Simulation summary

crystal & symmetry & theory & result \\
\hline
MnHg3Se4 & P-43m, cubic & DFT (LDA) & calculated VBM–CBM gap 0.00 eV \\
Sc4ZrAu & P4/mmm, tetragonal & DFT-HSE06 & lowest Γ-point phonon frequency excluding acoustic modes (imaginary reported as negative) 50.88 cm⁻¹ \\